With r²SCAN+rVV10, we obtain for the polar Pca2₁ phase of HfO2 with 12.5 cat.% Y and compensating vacancies on 3.12% of O sites ((001) film, equibiaxial strain -2%, one SQS realization, cell contents Hf28Y4O62) a Z*(Y), mean of 3.95 e, a Z*(Hf), mean of 5.14 e and a Z*(O), mean of -2.57 e.

Calculations on (Y, Mo)-codoped t-ZrO2 (P42/nmc) with dopants on 6.25% and 3.12% of cation sites, respectively (fully relaxed Zr29Y2MoO64 supercell, one special quasi-random structure) with r²SCAN+rVV10 yield a Z*(Y), mean of 4.03 e, a Z*(Zr), mean of 5.46 e, a Z*(Mo), mean of 5.79 e and a Z*(O), mean of -2.69 e.

With r²SCAN+rVV10, we obtain for Y,Mo-codoped polar orthorhombic Hf0.5Zr0.5O2 (Pca2₁) with 12.5% Y and 6.25% Mo on the cation sites (fully relaxed Hf13Zr13Y4Mo2O64 supercell, one special quasi-random structure) a Z*(Y), mean of 4.06 e, a Z*(Hf), mean of 5.28 e, a Z*(Zr), mean of 5.34 e, a Z*(Mo), mean of 6.16 e and a Z*(O), mean of -2.60 e.